{"compound": "H2O2 oxidation of the Ge–Ge linkage of GeH(GeH3)2-GeH3 (a molecular model of germanium) in water", "system": "3 additional explicit water molecules, 1 M etchant, single-step oxidation", "method": "LC-ωPBE-D3(BJ)/SMD//B3LYP-D4", "remark": "this method missed its lab check; the change with temperature is unreliable; ωB97M-V's barriers for Ge and SiGe are far above those from measured etch rates", "log10 of the Eyring rate per bond in s⁻¹ (80 °C, 1 mol/L of etchant)": -18.2}